rutile titanium dioxide [P4_2/mnm], (Al(Ti)–H(i)) defect complex, charge -1, spin 1/2, about C1 symmetry, nucleus: Ti with 6 O at 1.97 to 2.04 Å, with the most spin / r²SCAN on HSE06 geometries (remark: hardly checked against measurements for such a metal; much of the isotropic part may be the PAW potential's error; the orbital term is left out, and may be large; in a test radical the isotropic part was over 25% off the all-electron value) / A_iso(⁴⁷Ti): 8.30 MHz
HfO2 [Pca21], Sc on Hf's site next to Ti on Hf's site, charge 0, spin 1/2, about C1 symmetry, nucleus: Ti with 7 O at 1.98 to 2.28 Å, part of the defect, 2.03 Å from the atom with the most spin / PBEsol on HSE06 geometries (remark: transition-metal guests' couplings missed their lab check; a lower, rearranged state exists; much of the isotropic part may be the PAW potential's error; the electron may be partly the host's own; the orbital term is left out, and may be large) / A_iso(⁴⁷Ti): 2.50 MHz
4H-SiC [P63mc], Ti on Si's site next to interstitial N, 4H polytype, charge +2, spin 1/2, on the quasi-cubic site of Si, about Cs symmetry, nucleus: Ti with 5 C at 1.96 to 2.79 Å, 1 N at 2.15 Å and 2 Si at 2.64 Å, part of the defect, 2.15 Å from the atom with the most spin / HSE06 (remark: transition-metal guests' couplings missed their lab check) / A_iso(⁴⁷Ti): 1.55 MHz / ⁴⁷Ti anisotropic hyperfine coupling b (A∥ = a + 2b): 0.48 MHz
beta-silicon nitride, (C(Si)–Ti(Si)) defect complex, charge +1, spin 1/2, about C1 symmetry, nucleus: Ti with 4 N at 1.85 to 1.97 Å, part of the defect, 3.33 Å from the atom with the most spin / HSE06 (remark: transition-metal guests' couplings missed their lab check) / A_iso(⁴⁷Ti): 0.66 MHz / ⁴⁷Ti anisotropic hyperfine coupling b (A∥ = a + 2b): 0.09 MHz
bixbyite In2O3 [Ia-3], C on O's site next to Ti on In's site, charge +2, spin 1/2, on the In site with 6 O at a mean 2.19 Å, about C1 symmetry, nucleus: Ti with 5 O at 1.97 to 2.07 Å and 1 C at 1.99 Å, part of the defect, 1.99 Å from the atom with the most spin / HSE06 (remark: transition-metal guests' couplings missed their lab check) / A_iso(⁴⁷Ti): 3.03 MHz / ⁴⁷Ti anisotropic hyperfine coupling b (A∥ = a + 2b): 1.00 MHz
diamond cubic silicon [Fd-3m], Ti(i), charge 0, spin 1, about C3v symmetry, nucleus: Ti with 10 Si at 2.43 to 2.78 Å, part of the defect and with the most spin / PBEsol on HSE06 geometries (remark: transition-metal guests' couplings missed their lab check; the ground state is unsure; much of the isotropic part may be the PAW potential's error; the orbital term is left out, and may be large) / A_iso(⁴⁷Ti): 7.99 MHz
wurtzite AlN [P63mc], Ti on Al's site, charge -1, spin 1, about C3v symmetry, nucleus: Ti with 4 N at 2.07 to 2.22 Å, part of the defect and with the most spin / HSE06 (remark: transition-metal guests' couplings missed their lab check; much of the isotropic part may be the PAW potential's error; the orbital term is left out, and may be large) / A_iso(⁴⁷Ti): 32.5 MHz
magnesium oxide [Fm-3m], (Ti(Mg)–Vac(O)) defect complex, charge 0, spin 1, about C4v symmetry, nucleus: Ti with 5 O at 2.14 to 2.27 Å, part of the defect and with the most spin / HSE06 (remark: transition-metal guests' couplings missed their lab check; much of the isotropic part may be the PAW potential's error; the orbital term is left out, and may be large) / A_iso(⁴⁷Ti): 24.2 MHz
tetragonal SrTiO3 [I4/mcm], Ru on Ti's site, charge -1, spin 1/2, about C4h symmetry, nucleus: Ti with 6 O at 1.90 to 1.99 Å, 3.88 Å from the atom with the most spin, mean of 4 alike / PBEsol on HSE06 geometries (remark: hardly checked against measurements for such a metal; some of the distortion may be the host's own) / A_iso(⁴⁷Ti): 0.97 MHz / ⁴⁷Ti anisotropic hyperfine coupling b (A∥ = a + 2b): 0.33 MHz
C [Fd-3m], Ti on C's site, charge +1, spin 1/2, about C1 symmetry, nucleus: Ti with 12 C at 1.81 to 2.61 Å, part of the defect and with the most spin / DD-PBE0 on HSE06 geometries (remark: transition-metal guests' couplings missed their lab check; much of the isotropic part may be the PAW potential's error; the orbital term is left out, and may be large) / A_iso(⁴⁷Ti): 3.03 MHz
β-Ga2O3 [C2/m], C on O's site next to Ti on Ga's site, charge 0, spin 1/2, on the Ga site with 6 O at a mean 2.00 Å and the O site with 3 Ga at a mean 1.87 Å, about Cs symmetry, nucleus: Ti with 1 C at 1.91 Å and 5 O at 1.92 to 2.15 Å, part of the defect, 1.91 Å from the atom with the most spin / HSE06 (remark: transition-metal guests' couplings missed their lab check; this charge is never the stable one; much of the isotropic part may be the PAW potential's error; the orbital term is left out, and may be large) / A_iso(⁴⁷Ti): 4.80 MHz
ordered Hf0.5Zr0.5O2 [Pc], (F(O)–Ti(Hf)) defect complex, polar orthorhombic phase, Hf and Zr in alternate (001) planes, charge 0, spin 1/2, on the O site with 2 Hf and 1 Zr at a mean 2.11 Å, about C1 symmetry, nucleus: Ti with 6 O at 2.02 to 2.43 Å and 1 F at 2.15 Å, part of the defect and with the most spin / PBEsol on HSE06 geometries (remark: transition-metal guests' couplings missed their lab check; much of the isotropic part may be the PAW potential's error; the orbital term is left out, and may be large) / A_iso(⁴⁷Ti): 35.4 MHz